Calculated properties

compound	case	theory	remark	log10 of the reaction rate per free site in s⁻¹ from the gas at 1 Torr and 400 °C	log10 of the reaction rate per free site in s⁻¹ from the gas at 1 Torr and 600 °C	log10 of the reaction rate per free site in s⁻¹ from the gas at 1 Torr and 800 °C	log10 of the reaction rate per free site in s⁻¹ from the gas at 1 Torr and 1000 °C	common logarithm of the rate constant in s⁻¹ for the adsorbed reactant to cross the barrier at 400 °C
H-terminated Si(111)	reaction SiH4(g) + H* → SiH3* + H2(g) (exchange with a surface group; the molecule's Si atom gives one of its own H atoms to the leaving group, and takes the surface's) at a surface Si atom, 1.15 nm² surface cell	transition-state theory on HSE06-D3(BJ)//r²SCAN+rVV10	not checked against measurements	-10.6	-6.7	-4.2	-2.5	-3.7